Calculated properties

deprotonation of aqueous [Ce(C2H5NO2)(OH)(H2O)5]³⁺ to give [CeO(C2H5NO2)(H2O)5]²⁺ and H⁺, ligand, in any protonation state: glycinate by ωB97M-V/SMD//B3LYP-D4 with no outer waters and a literature proton hydration energy (remark: this method missed its lab check; the method's mean absolute error on like measurements is 4.1 log units) → pKa at 25 °C -2.5, standard Gibbs energy of reaction at 25 °C -14.1 kJ/mol
(2×2)-O_hcp/Ru(0001) at θ_O = 0.25, F atom (in F5W; bonded to W; F-W 1.83 Å; one of 2 alike) of the adsorbed product of the step WF6 → WF5* + F*, adsorption density 0.99 nm⁻² by PBEsol ΔSCF on r2SCAN+rVV10 geometries (remark: not checked against measurements; the product may have lower forms) → core-level F 1s binding-energy shift (relative to F bonded to W in gaseous WF6, after adding the adsorbate-free surface's work function) -3.14 eV
N on O's site near the interface of amorphous HfO2 on amorphous InGaZn4O7, 1.7 Å into the amorphous HfO2 from interface 2, at a site bonded to 3 Hf by TASK (remark: one site in one model; includes a wider rearrangement of the stack; not converged with the cell's size; the same calculation in HSE06 missed its lab check) → effective correlation energy U (charge +4) 0.96 eV
wurtzite GaN in P63mc, Ge on Ga's site next to Li on Ga's site, in its lowest form at each charge by HSE06 (remark: not checked against measurements) → relaxation volume (charge +1, Fermi level at the valence band top) 2.5 Å³, relaxation volume (charge +1, Fermi level at the conduction band bottom) 8.6 Å³, slope of the formation energy with tensile biaxial strain in the (001) plane (charge +1, Fermi level at the valence band top) -97 meV/%, slope of the formation energy with tensile strain under uniaxial stress along [100] (charge +1, Fermi level at the valence band top, minimum over orientations) -50 meV/%, slope of the formation energy with tensile strain under uniaxial stress along [100] (charge +1, Fermi level at the valence band top, maximum over orientations) -10 meV/%
otherwise bare amorphous HfO2 slab carrying 7.5 adsorbed HCl per nm², removal of one surface atom as HfCl4(g), 1.20 nm² supercell by RPBE//r2SCAN+rVV10 (remark: not checked against measurements; a rebuilt layer, which a real surface needn't reach; an upper bound; one patch of a glass that a learned potential made) → removal energy (at the easiest site found, with any ligands taken from the surface) 0.60 eV
glassy Ga2O3, O atom (bonded to 3 Ga; 3.73 Å from the defect) at interstitial H (charge -1; as H on metal; nearest metals Ga at 1.6 Å, Ga at 2.0 Å, Ga at 3.1 Å, Ga at 3.6 Å and Ga at 3.6 Å) by LAK on r2SCAN geometries (remark: such values missed their lab check; a learned potential made the glass; usually not the lowest form at this charge) → quadrupole coupling C_Q of ¹⁷O 5.98 MHz
Au at the coincidence interface of Mo(110) with bcc Ta(110), one solute atom per 0.63 nm², matched at 9:8 surface cells, rotated by 19.5°, Ta strained by 1.1% and 1.1% by r2SCAN (remark: this method missed its lab check; an idealized interface, with no sites tried inside the Ta; an atom of the conductor has entered the other material) → Rice-Wang change in the work of separation per solute atom (negative if embrittling) (solute on the Ta fracture surface) -2.46 eV, change in the work of separation per area (solute on the Ta fracture surface) -0.62 J/m²
α-quartz silica, P substituting for Si paired with Sn substituting for Si, charge 0, spin 1/2, about C1 symmetry, nucleus: O with 1 P at 1.49 Å and 1 Sn at 2.17 Å, 2.17 Å from the atom with the most spin by PBEsol on HSE06 geometries → isotropic ¹⁷O hyperfine coupling a -140 MHz, axial ¹⁷O hyperfine coupling b (A∥ = a + 2b) -19.0 MHz, quadrupole coupling eQVzz/h of ¹⁷O -4.60 MHz, net spin on the atom (in its Voronoi cell) 0.140 electrons
Re_4 cluster on the clean TaC(100) surface, lowest total energy among the structures sampled, no cluster-surface reaction by RPBE (remark: the same calculation in r2SCAN+rVV10 missed its lab check) → binding energy per atom against isolated adatoms (positive if bound) 1.80 eV, energy to detach one atom as an isolated adatom 3.20 eV, energy per atom relative to the bulk metal 1.62 eV, binding energy per atom against free atoms (positive if bound) 5.43 eV, energy to split into adsorbed clusters of 2 and 2 atoms 3.23 eV
amorphous oxide with a metal composition of In:Ga:Zn = 1:1:2, O atom (bonded to 2 Ga and 1 Zn; 2.81 Å from the defect) at an O vacancy holding one H (charge +1; as H on metal; the missing O was bonded to 1 Ga and 2 Zn; nearest metals Ga at 1.9 Å, Zn at 1.9 Å, Zn at 2.5 Å, Ga at 3.3 Å and Zn at 3.4 Å) by HSE06 on r2SCAN geometries (remark: such values missed their lab check; a learned potential made the glass) → quadrupole coupling C_Q of ¹⁷O 5.40 MHz
(V_As + 2H) defect near the Al2O3/In0.5Ga0.5As(001) interface with cation termination of the In0.5Ga0.5As, depth 2.0 Å in In0.5Ga0.5As from interface 1, upper cation-terminated In0.5Ga0.5As(001)/Al2O3 interface by HSE06 (remark: one site in one model; includes a wider rearrangement of the stack; not checked against measurements) → passivation reaction energy (negative if exothermic) exchanging atoms with H2 molecules (Fermi level at mid-gap of In0.5Ga0.5As) 0.11 eV
an O vacancy near the interface of HfO2/SiO2 on Si(001), 4.6 Å into the amorphous HfO2 from interface 3, the second interface of SiO2 with HfO2, at a site bonded to 3 Hf by HISS (remark: one site in one model; includes a wider rearrangement of the stack; not converged with the cell's size; a lower structure may be missing; the same calculation in HSE06 missed its lab check) → transition level above valence band of Si (+2/0) 0.93 eV
reaction MoH2Cp2* → MoHCp2* + H* on Mo(110) precovered with 11.4 O per nm², supercell area of 1.75 nm² by harmonic transition-state theory on RPBE//rev-vdW-DF2 (remark: an adsorbate's ring lies on the surface, and has nearly left its metal; the layer has a lower arrangement that the search missed; the barrier may be far too high, as the path may not begin at the reactant's lowest pose; the layer rearranges into a higher form than its reference, and a lower one may exist; only an estimate, as no saddle converged; may be too fast, as any rise to the separated fragments isn't counted; the reactant is unbound in this method, so this means little) → log10 of the forward rate constant in s⁻¹ (200 °C) 4.0, log10 of the forward rate constant in s⁻¹ (300 °C) 5.6, log10 of the forward rate constant in s⁻¹ (400 °C) 6.8
ordered In0.25Al0.75P in No. 215, Rh substituting for Al, chemically ordered alloy by HSE06 → distance from the Rh atom to its nearest neighbour, P (charge -1) 2.31 Å, displacement of the Rh atom from the lattice site (charge -1) 0.21 Å, distance from the Rh atom to its nearest neighbour, P (charge -2) 2.35 Å, displacement of the Rh atom from the lattice site (charge -2) 0.08 Å
β-Si3N4(0001) slab with 6.0 NH2 and 6.0 NH surface sites per nm², reaction N-H* + Sn(iPr)(NMe2)3 → N-Sn(iPr)(NMe2)2* + HNMe2 (first ligand exchange), cell area 1.50 nm² by r2SCAN+rVV10 (remark: not checked against measurements) → adsorption energy before reaction (negative if bound) -0.94 eV, reaction energy (from the separated reactants to the separated products) -0.60 eV, reaction energy (from the separated reactants to the separated products, at the best site found) -0.71 eV, reaction energy (from the separated reactants to the adsorbed products, before desorption) -0.21 eV
single Si adatom on the Al(110) surface by PBEsol (remark: not checked against measurements) → adsorption energy from the free atom (negative if bound) -5.216 eV
hydroxylated w-ZnO(10-10), 3.0 OH_t + 3.0 OH_b + 3.0 H2O per nm², C atom (in C6H18N3Sn; bonded to 3 H and N; one of 6 alike) of the adsorbed product of the step O-H* + Sn(NMe2)4 → O-Sn(NMe2)3* + HNMe2, adsorption density 0.75 nm⁻² by r2SCAN on r2SCAN+rVV10 geometries (remark: the product may have lower forms) → Bader charge of C (ground state) 0.39 e, Bader charge of C (with the core hole, counting its charge) -0.74 e, adsorbate's gain of Bader electrons with the core hole (which overstates the charge transfer) 0.12, range of the initial-state C 1s shifts over the like atoms (highest less lowest) 0.47 eV
WC in P-6m2, Os on W's site, rich limits set by the pure elements or spontaneous vacancies, ignoring other compounds by RPBE on r2SCAN geometries (remark: not checked against measurements) → solution energy (W-rich, Os from bulk Os) 1.03 eV, solution energy (C-rich, Os from bulk Os) 0.62 eV
hydrolysis of the Si–Ge bond in the SiGe cluster model Si(GeH3)(OH)2-GeH3 by H2O in aqueous solution, associative mechanism, in pure water, 4 extra water molecules treated explicitly by ωB97M-V/C-PCM//B3LYP-D4 (remark: this method missed its lab check; in ωB97M-V/SMD it lies below a neighboring minimum, so is no barrier from that side) → Gibbs energy of the third transition state relative to the separated reactants (H transfer, 25 °C) 47.4 kJ/mol
suspended 8-cation-layer-thick TiO2 membrane cut parallel to the (100) plane of anatase (I41/amd), 2×1 cell, 2 × (3 O replaced by 2 N) on each face per 72 Å² cell by r2SCAN+rVV10 (remark: not checked against measurements) → mean bond length of N bound to 3 cations (inside the film) 1.92 Å, mean Bader charge of N bound to 3 cations (inside the film) -1.42 e
third intermediate (INT3) in the aqueous HCl cleavage of the Ge-O bond of Ge(OH)-OGeOH, a cluster model of GeO, 3 further explicit waters, etchant at 1 mol/L, its parts already together, associative path; at this point: adduct by B3LYP-D4/C-PCM → Ge-O distance (bond to the leaving group) 2.044 Å
bilayer of GaSe-type Ga2SSe (S-Ga-Ga-Se from the bottom) on PtSe2 in AbC BaaB stacking, site order bottom to top, uppercase = anion, coherently strained layers by HSE06-D3(BJ) on r2SCAN+rVV10 geometries (remark: not checked against measurements) → electrostatic potential step (vacuum above minus below) 262.2 mV
antipolar o-ZrO2 (001) film (Pbca, freestanding, 6 cation layers thick), 10.1 × 5.3 × 5.1 Å cell setting, bare surfaces, 2 Zr replaced by La in the topmost cation layer and 1 O removed from the slab per 53 Å² cell by PBEsol on r2SCAN+rVV10 geometries (remark: the same calculation in r2SCAN+rVV10 missed its lab check; the doped film is only metastable with the dopants in the middle) → segregation energy from the film's middle (negative if favorable) -1.004 eV per La
monoclinic CoGe in C2/m by HSE06 (remark: not checked against measurements; this method has a lower state, which isn't used) → ballistic conductance per area (across the (111) plane) 0.795 ×10¹⁵ S/m², ballistic conductance per area (mean over all planes) 0.613 ×10¹⁵ S/m²